DFT results

PBEsol (partly with r²SCAN force constants) + T-matrix and Boltzmann transport run on 4H-SiC [P63mc], Sc on C's site, 4H polytype, hexagonal (h) C site, charge +3, 2 unpaired electrons, Sc relaxed off the site, like an interstitial beside a vacancy, no free-carrier scattering, 1e20 defects/cm³, 300 K, relaxation-time approximation (remark: the same calculation in r2SCAN missed its lab check on dopants that give free carriers; the defect's scattering is probably a little low; leaves out scattering by the defect's spin or reorientation; from a small supercell, whose images affect the defect strongly) finished: frequency below which phonons carry 50% of the heat = 2.0 THz, phonon mean-free-path threshold below which 50% of heat conduction occurs = 2100 nm
PBEsol (partly with r²SCAN force constants) + T-matrix and Boltzmann transport run on wurtzite AlN, Au_i defect, defects of charge +1 at 1×10²⁰ cm⁻³, 300 K, single-mode relaxation time approximation, no scattering by free electrons or holes (remark: the same calculation in r2SCAN missed its lab check on dopants that give free carriers; the defect's scattering is probably a little low; rough, as an atom is too loosely held to be harmonic) finished: frequency below which phonons carry 50% of the heat = 6.5 THz, phonon mean-free-path threshold below which 50% of heat conduction occurs = 38 nm